First-principles data

With SevenNet-0 (machine-learned potential), we obtain for the TiZr2HfO8 (100) surface (space group Imm2, No. 44) (10.1 Å film) (remark: doubtful: a label or description may not fit the structure that was computed) an E_surf of 0.88 J m-2.

Calculations on Pd substituting for Ni (site 1 of 2) in Ni3Al2 (space group Fdd2) (1 in 18) with DFT (r2SCAN) yield a D(E) averaged from about 0.4 eV below to about 0.4 eV above EF of 0.598 states/eV per atom.

Calculations on Al8Mg3Ca (space group P3m1, No. 156) with HSE12 yield a D(E) averaged from about 0.4 eV below to about 0.4 eV above EF of 0.361 states/eV per atom.

Calculations on SnCd2Pb2Se5 (space group R-3m, No. 166) with DFT (PBEsol) yield a volume per atom of 25.5 Å3/atom.

With hybrid DFT (HSE06), we obtain for vanadium incorporated on the molybdenum sublattice in MAX-phase GaMo2C (1 in 16) a D(E) averaged from about 0.4 eV below to about 0.4 eV above EF of 0.440 states/eV per atom.

With r²SCAN+D3(BJ)-ATM, we obtain for a neutral O vacancy in CaCu3Sn4O12 (space group Im-3) (40-atom cell, from the pure elements) an E_f of 4.27 eV.

Calculations on Bi_Si (next to 2 C) in SnSi4C2Ge3 (space group Cm, No. 8) (1 in 12) with DFT (r2SCAN) yield a unit-cell parameter a of 6.456 angstrom, a cell length b of 18.46 angstrom, a lattice constant c of 3.700 angstrom, an average distance from the dopant site to its 2 nearest neighbors of 2.576 angstrom and a volume change per atom of 4.437 %.

With HSE03, we obtain for GaMg2 (space group P-62m, No. 189) a D(E) averaged from about 0.4 eV below to about 0.4 eV above EF of 0.295 states/eV per atom.

Calculations on neutral Va_Lu (site 1 of 2) in AlScLu2O6 (space group R3, No. 146) (40-atom cell, from the pure elements) with DFT (LDA) (remark: doubtful: it includes the strain energy of another functional's geometry) yield an E_f of 13.90 eV.

Calculations on Sb_Te in Mo2WS5Te (space group P3m1, No. 156) (1 in 7) with vdW-DF2 (remark: doubtful: the moment doesn't fit the electron count, so bands are partly filled on this k-mesh) yield a total magnetization of the cell of 0.554 Bohr magnetons and a maximum atom-resolved spin moment of 0.065 Bohr magnetons.

Calculations on AlCu4 (space group P2_13, No. 198) with DFT (r2SCAN) yield a D(E) averaged from about 0.4 eV below to about 0.4 eV above EF of 0.266 states/eV per atom.

Calculations on the In3CuAg4 (11-20) surface (space group P3m1, No. 156) (6.1 Å film) with hybrid DFT (HSE06) yield a work function φ of 4.17 eV.

Calculations on a (001) surface slab of Ni6CoHf2 (about 12 Å thick (on the ordered crystal's own axes), with Pt for the outermost Ni) with hybrid DFT (HSE06) yield a D(E) averaged from about 0.2 eV below to about 0.2 eV above EF of 0.295 states/eV per atom, a spin polarization ratio near the Fermi energy of -5.83 % and a maximum atom-resolved spin moment of 1.941 Bohr magnetons.

Calculations on a (110) surface slab of Sn2Au3Sb (about 13 Å thick (on the ordered crystal's own axes), with Ge for the outermost Sn) with hybrid DFT (HSE06) (remark: doubtful) yield a D(E) averaged from about 0.2 eV below to about 0.2 eV above EF of 0.341 states/eV per atom.

With MACE-MPA-0+D3(BJ) (machine-learned potential), we obtain for ZrLi2Na2S3O (space group Cm, No. 8) a Debye temperature from elastic constants of 389.8 K.

With DFT (r2SCAN), we obtain for the ZnAg3Y4 (110) surface (space group P4/mmm, No. 123) (5.0 Å film) (remark: doubtful) a D(E) averaged from about 0.2 eV below to about 0.2 eV above EF of 1.014 states/eV per atom.

Calculations on Co4Si3Ge (space group Cm) with hybrid DFT (HSE06) yield a D(E) averaged from about 0.4 eV below to about 0.4 eV above EF of 0.312 states/eV per atom.

With HSE06+D3(BJ), we obtain for InGaSe3 (space group P21/m) a computed band gap Eg of 1.20 eV.

Calculations on Cl_S (next to 1 Nb and 2 Ta) in WNb2TaS8 (space group Pmm2, No. 25) (1 in 16) with rVV10 yield a D(E) averaged from about 0.4 eV below to about 0.4 eV above EF of 0.478 states/eV per atom.

With HSEsol, we obtain for TaHf2S4Se2 (space group P3m1, No. 156) a D(E) averaged from about 0.4 eV below to about 0.4 eV above EF of 0.217 states/eV per atom.

With WC, we obtain for Ga5AuLa (space group P4/mmm, No. 123) a D(E) averaged from about 0.4 eV below to about 0.4 eV above EF of 0.407 states/eV per atom.

With r²SCAN+rVV10, we obtain for Pt_Li (next to 1 As, 3 Li and 2 Sb) in Li4Cs2AsSb (space group Pmm2, No. 25) (1 in 16) a computed occupied-unoccupied gap of 0.000 eV.

With DFT (r2SCAN), we obtain for In3BiS6 (space group P2_1/m, No. 11) a unit-cell parameter a of 10.81 angstrom, a cell length b of 3.889 angstrom, a lattice constant c of 12.63 angstrom, a volumetric mass density of 5.147 g/cm³, a mean nearest-neighbor separation of 2.549 angstrom and a conventional unit cell angle β of 115.0 deg.

Calculations on AgAsO3 (space group C2/m, No. 12) with PBEsol+D3(BJ) (remark: doubtful: it includes the strain energy of another functional's geometry) yield a heat of formation of -0.95 eV/atom.

Calculations on Cs2HfBr5I (space group I4mm) with GW (G0W0 from HSE06) yield a computed band gap Eg of 5.26 eV.

With N12, we obtain for the Au6Sr2Ba (10-10) surface (space group P6/mmm, No. 191) (21.4 Å film) (remark: doubtful: it includes the strain energy of another functional's geometry) an E_surf of 0.65 J m-2.

Calculations on Sc_Lu (site 4 of 4) in Zr3Lu4O12 (space group P1, No. 1) (12.5% Sc) with LC-ωPBE+SOC yield a computed largest Eg near the Fermi energy of 11.51 eV and a computed occupied-unoccupied gap of 11.51 eV.

Calculations on ZrSc4N4 (space group I4/m, No. 87) with PET-MAD-S 1.6 (machine-learned potential) (remark: without LO-TO splitting) yield a top zone-centre optical mode of 571 cm⁻¹.

With TASK, we obtain for TaSr3LiO6 (space group R-3c, No. 167) a computed largest Eg near the Fermi energy of 5.211 eV and a computed occupied-unoccupied gap of 5.211 eV.

Calculations on Y2SrBaO5 (space group Cm, No. 8) with MACE-MPA-0 (machine-learned potential) yield a VRH shear modulus G of 41.17 GPa, a polycrystalline Young's modulus (Hill) of 108.2 GPa, a largest normal-mode wavenumber at the simulation cell's Brillouin-zone center of 500.0 cm⁻¹, a ΔH_mix relative to Ba2Y2O5 (C2/m) and Sr2Y2O5 (C2/m) of 7.649 meV per atom, an isotropic Poisson ratio (VRH) of 0.315 and a longitudinal sound velocity vl (polycrystalline) of 5.439 km s⁻¹.

Calculations on Ga_B in chalcopyrite CuBSe2 (1 in 8) with DFT (r2SCAN) yield a computed largest Eg near the Fermi energy of 1.786 eV and a computed occupied-unoccupied gap of 1.786 eV.

With DFT (r2SCAN), we obtain for In_Ti in TiCaGeO5 (space group C2/c, No. 15) (1 in 4) a unit-cell parameter a of 6.689 angstrom, a cell length b of 8.983 angstrom, a lattice constant c of 7.268 angstrom, an average distance from the dopant site to its 6 nearest neighbors of 2.129 angstrom and a volume change per atom of 2.963 %.